DFT results

crystal & space group & system & theory & remark & result & experimental value \\
\hline
trigonal CO2 & P3121, trigonal & B on the C site, 1 in 18 & HSE06 & - & theoretical max. energy gap near EF 7.886 eV; theoretical energy separation between the highest filled and lowest empty states 0.408 eV; total spin magnetic moment of the cell 1 Bohr magnetons; largest local spin magnetic moment μ_spin 0.216 Bohr magnetons & - \\
beta-NaFeO2-type MgSiN2 & - & - & HSE06+D3(BJ) & - & theoretical max. energy gap near EF 5.353 eV; theoretical energy separation between the highest filled and lowest empty states 5.353 eV & band gap 5.6 eV (X-ray emission and absorption) \\
tetragonal MnFeNi & I4mm, tetragonal & - & PBE & not the ground state & enthalpy of formation 0.06 eV per atom & - \\
rhombohedral In2S3 & R-3c, rhombohedral & (0001) slab, 11.9 Å film & HSE06 & - & VBM depth below vacuum 7.40 eV & - \\
orthorhombic CoCrS2Br2 & Pmm2, orthorhombic & - & LDA & doubtful & density of states within about 0.2 eV of the Fermi energy 0.311 states/eV per atom; spin polarization near the Fermi level 18.05 % & - \\
α-HfNBr & - & 2D sheet, 1 layer & PBE+D3(BJ) & - & VBM depth below vacuum 6.09 eV & - \\
tetragonal K2NaCl3 & I4/mmm, tetragonal & (110) slab, 12.4 Å film & HSE06@PBE & - & theoretical direct band gap 6.080 eV & - \\
rhombohedral Zr2CN & R-3m, rhombohedral & (11-20) slab, 9.8 Å film & PBEsol & - & surface energy σ 3.26 J/m^2 & - \\